First-principles data

HSE06+D3(BJ) run on V_O near the interface of amorphous Al2O3 deposited on monolayer MoS2, d = 3.7 Å from interface 1 into a-Al2O3, local coordination 3 × Al (remark: one site in one model; the defect moves or rebonds away from this site) finished: net spin moment (charge state +2) = 0.00 μB, shortest distance across the vacancy, Al-Al (charge state +2) = 3.30 Å
RPBE-D3(0) on r2SCAN+rVV10 geometries run on one H atom on defective freestanding ML 1H-MoS2 (single S vacancy in the top plane), final site for approach from below finished: net spin moment = 1 μB
HSE run on Ga_Al centre near the interface of Al2O3-capped Al0.25Ga0.75N(0001), amorphous Al2O3 on Al0.25Ga0.75N(0001) (Ga face), interface no. 1, 1.7 Å from the interface into the Al2O3, site with 5 O nearest neighbours (remark: one site in one model) finished: net spin moment (charge state -2) = 0.00 μB, length of the Ga atom's shortest bond, to O (charge state -2) = 1.964 Å, intrinsic atomic orbital (IAO) charge of the Ga atom (charge state -2) = 0.57 e
HSE run on Ge vacancy near the SiO2/Si0.75Ge0.25(110) interface (Si0.75Ge0.25 strained to Si), 2.6 Å deep in Si0.75Ge0.25, measured from interface 2, 4-fold coordinated by Si (remark: one site in one model; the defect moves or rebonds away from this site) finished: net spin moment (charge state 0) = 0.00 μB, shortest distance across the vacancy, Si-Si (charge state 0) = 2.51 Å
HSE run on a Ge dangling bond (backed by two Si and one Ge) with Sb in place of the Ge near the interface of SiO2 on relaxed Si0.5Ge0.5(001), 0.9 Å into the Si0.5Ge0.5 from interface 1 (remark: one site in one model) finished: net spin moment (charge state 0) = 0.00 μB, length of the Sb atom's shortest bond, to Si (charge state 0) = 2.595 Å, intrinsic atomic orbital (IAO) charge of the Sb atom (charge state 0) = 0.05 e
HSE run on N_O defect near the interface between amorphous HfO2 and the amorphous InGa3Zn2O8 beneath it, site with 2 Ga and 1 Hf neighbors in amorphous InGa3Zn2O8, 1.5 Å away from interface 1 (remark: one site in one model; its depth differs with its charge) finished: net spin moment (charge state +4) = 1 μB, length of the N atom's shortest bond, to O (charge state +4) = 1.160 Å, intrinsic atomic orbital (IAO) charge of the N atom (charge state +4) = 0.13 e, largest Hirshfeld spin of one atom, on N (charge state +4) = 0.61 μB
HSE06+D3(BJ) run on O vacancy with added 2 F near the interface of amorphous Al2O3 on SnO(001), d_int = 2.7 Å (in SnO, from interface #1) (remark: one site in one model; its depth differs with its charge) finished: net spin moment (charge state 0) = 0.00 μB
HSE06+D3(BJ) run on sulfur vacancy with an added hydrogen atom near the interface of amorphous HfO2 deposited on monolayer MoS2, defect depth 1.5 Å from interface 1, host monolayer MoS2 (remark: one site in one model) finished: net spin moment (charge state -2) = 1 μB, length of the H atom's shortest bond, to Mo (charge state -2) = 1.861 Å, intrinsic atomic orbital (IAO) charge of the H atom (charge state -2) = -0.17 e, largest Hirshfeld spin of one atom, on Mo (charge state -2) = 0.69 μB
HSE run on O vacancy with added S near the amorphous HfO2/amorphous In2O3 interface, 5.4 Å from interface 1 on the amorphous HfO2 side (remark: one site in one model) finished: net spin moment (charge state +1) = 1 μB, length of the S atom's shortest bond, to Hf (charge state +1) = 2.523 Å, intrinsic atomic orbital (IAO) charge of the S atom (charge state +1) = -0.16 e, largest Hirshfeld spin of one atom, on S (charge state +1) = 0.67 μB
HSE run on vacant O site near the interface of the ZrO2/SiO2 stack on the (001) face of Si, 0.8 Å into amorphous SiO2 from interface 3 (second SiO2/ZrO2 interface), site bonded to 1 Si and 2 Zr (remark: one site in one model) finished: net spin moment (charge state -1) = 1 μB, shortest distance across the vacancy, Si-Zr (charge state -1) = 2.78 Å, largest Hirshfeld spin of one atom, on Zr (charge state -1) = 0.59 μB
HSE run on interstitial O near the interface of amorphous SiO2 on amorphous InGaZnO4, 1.8 Å into the amorphous SiO2 from interface 1, bonded to 2 Si at charge +2, bonded to 2 Si at charge -2 (remark: one site in one model; the defect moves or rebonds away from this site; its depth differs with its charge) finished: net spin moment (charge state +2) = 0.00 μB, length of the O atom's shortest bond, to Si (charge state +2) = 1.599 Å, intrinsic atomic orbital (IAO) charge of the O atom (charge state +2) = -0.90 e
HSE run on a regular O atom (as a self-trapping site) near the interface of amorphous HfO2 on amorphous InGaZn4O7, 2.3 Å into the amorphous InGaZn4O7 from interface 2, at a site bonded to 1 Ga + 1 In + 1 Zn (remark: one site in one model) finished: net spin moment (charge state 0) = 0.00 μB